Simulation summary

## monoclinic LiCaNp2O8 in Cm, no. 8
r2SCAN+U results
net spin moment: 0.08 μB/atom